Simulation summary

Crystal; Symmetry; System; Method; Mean outward displacement of first-shell atoms from the defect site [Å]; Maximum atomic displacement in the host lattice [Å]
tetragonal K₂NaTiOF₅; I4mm, no. 107; neutral vacancy on the potassium sublattice (V_K), 30-site supercell; DFT (PBEsol); 0.060; 0.124
B6P2AsSb3; P3m1; neutral P-on-As antisite, 48-atom cell; r2SCAN meta-GGA; -0.074; 0.087
monoclinic Pt₃Ni₅Ge₅Si₃; Cm, no. 8; neutral nickel on the germanium site (Ni_Ge) (site 2 of 4), 32-site supercell; r2SCAN meta-GGA; 0.066; 0.205
monoclinic Ti₈C₃N₂; C2/m, no. 12; neutral vacancy on the titanium sublattice (V_Ti) (next to 2 C and 1 N), 26-site supercell; r2SCAN meta-GGA; 0.065; 0.100
Sc4AgCu2Al; R-3m; neutral Al vacancy, 32-atom cell; r2SCAN meta-GGA; 0.002; 0.138
orthorhombic ordered GaSe₀.₇₅S₀.₂₅; Pmn2₁, no. 31; neutral vacancy on the selenium sublattice (V_Se) (site 2 of 3), 32-site supercell; r2SCAN+D3(BJ); -0.129; 0.383
tetragonal Ca₂Rh₃AlSi₄; P4̄m2, no. 115; neutral vacancy on the silicon sublattice (V_Si) (site 2 of 3), 30-site supercell; r2SCAN meta-GGA; -0.130; 0.132
Y8CSe3S4; R-3m; neutral S-on-Se antisite, 32-atom cell; r2SCAN meta-GGA; -0.066; 0.085
tetragonal MgPt₄PdSb; P4/mmm, no. 123; neutral antimony on the platinum site (Sb_Pt), 28-site supercell; r2SCAN meta-GGA; 0.052; 0.170
cubic ZrNi₄Ga; F4̄3m, no. 216; neutral vacancy on the zirconium sublattice (V_Zr), 24-site supercell; r2SCAN meta-GGA; -0.113; 0.535
rhombohedral ordered GaP₀.₁₂₅As₀.₅Sb₀.₃₇₅; R3m, no. 160; neutral phosphorus on the antimony site (P_Sb) (site 1 of 3), 48-site supercell; r2SCAN meta-GGA; -0.202; 0.204
cubic Y₄Ir₇Ge₆; Im3̄m, no. 229; neutral vacancy on the iridium sublattice (V_Ir) (4-fold site), 34-site supercell; r2SCAN meta-GGA; 0.001; 0.047
monoclinic CdSnSiO₅; C2/c, no. 15; neutral silicon on the tin site (Si_Sn), 48-site supercell; HSE06 hybrid DFT; -0.216; 0.263
orthorhombic NbWTi₂O₈; Cmm2, no. 35; neutral vacancy on the oxygen sublattice (V_O) (site 4 of 4), 24-site supercell; r2SCAN meta-GGA; -0.283; 0.374
trigonal Rh₂Te; P31m, no. 157; neutral vacancy on the tellurium sublattice (V_Te) (site 1 of 2), 27-site supercell; r2SCAN meta-GGA; -0.205; 0.513
Ba3YSb2O9; P-3m1; neutral O vacancy (next to 2 Sb), 30-atom cell; r2SCAN meta-GGA; -0.114; 0.158
tetragonal RhPt₄Al₅; P4/m, no. 83; neutral vacancy on the aluminum sublattice (V_Al) (14-fold site), 30-site supercell; r2SCAN meta-GGA; -0.018; 0.117
tetragonal CaAu₆Ge₂; P4/mmm, no. 123; neutral vacancy on the gold sublattice (V_Au) (12-fold site), 36-site supercell; r2SCAN meta-GGA; -0.079; 0.124
triclinic ordered Sn₀.₂₅Ge₀.₇₅Se₀.₁₂₅Te₀.₈₇₅; P1, no. 1; neutral vacancy on the germanium sublattice (V_Ge) (site 3 of 6), 32-site supercell; DFT (PBEsol); -0.004; 0.374
monoclinic Sn₅Ge₉; Cm, no. 8; neutral vacancy on the tin sublattice (V_Sn) (site 2 of 5), 42-site supercell; r2SCAN meta-GGA; -0.463; 0.493
monoclinic Ba₂Sr₃Ca₄; C2/m, no. 12; neutral vacancy on the strontium sublattice (V_Sr) (next to 3 Ba, 7 Ca and 2 Sr), 36-site supercell; r2SCAN meta-GGA; -0.037; 0.267
monoclinic Sc₃HfAl₈; Cm, no. 8; neutral hafnium on the aluminum site (Hf_Al) (site 2 of 4), 36-site supercell; r2SCAN meta-GGA; 0.038; 0.053
monoclinic MgSc₂HfN₄; P2/m, no. 10; neutral vacancy on the hafnium sublattice (V_Hf), 32-site supercell; r2SCAN meta-GGA; 0.177; 0.186
cubic Nb₃W₅; Im3̄m, no. 229; neutral vacancy on the tungsten sublattice (V_W) (next to 8 W), 32-site supercell; r2SCAN meta-GGA; -0.018; 0.018
Co3Pd2Ni5; Cm; neutral Co-on-Pd antisite (next to 5 Co, 3 Ni and 5 Pd), 30-atom cell; r2SCAN meta-GGA; -0.041; 0.090
monoclinic Ca₃Cu₇Zn₂; C2/m, no. 12; neutral vacancy on the copper sublattice (V_Cu) (7-fold site), 36-site supercell; r2SCAN meta-GGA; 0.052; 0.192
tetragonal AgGaGeSe₄; I4̄, no. 82; neutral vacancy on the gallium sublattice (V_Ga), 56-site supercell; r2SCAN meta-GGA; -0.550; 0.932
trigonal SrZnO₂; P3₁21, no. 152; neutral vacancy on the strontium sublattice (V_Sr), 36-site supercell; r2SCAN meta-GGA; 0.452; 0.549
tetragonal Ti₅TaIr₂; P4̄m2, no. 115; neutral iridium on the titanium site (Ir_Ti) (site 1 of 2), 32-site supercell; r2SCAN meta-GGA; -0.012; 0.028
monoclinic ordered Cd₀.₅Zn₀.₅Se; C2, no. 5; neutral vacancy on the zinc sublattice (V_Zn) (site 1 of 3), 36-site supercell; r2SCAN meta-GGA; -0.060; 0.110
tetragonal Ru₆CoCuAl₈; P4/mmm, no. 123; neutral vacancy on the ruthenium sublattice (V_Ru) (site 1 of 4), 32-site supercell; r2SCAN meta-GGA; 0.019; 0.049
monoclinic NaCuMnSe₂; Cm, no. 8; neutral vacancy on the manganese sublattice (V_Mn), 30-site supercell; DFT (PBEsol); -0.062; 0.139